| Compound | Case | Method | Remark | log10 of the reactive uptake coefficient at 300 °C, excluding site blocking by the layer |
|---|---|---|---|---|
| MoCl5(ads) → MoCl4(ads) + Cl(ads) on Mo(110) at a C2H5 precoverage of 3.6 nm⁻² | surface cell area 1.12 nm² | harmonic transition-state theory on RPBE//rev-vdW-DF2 | only an estimate, as no saddle converged; may be too fast, as any rise to the separated fragments isn't counted; further bonds break past the saddle | 0.0 |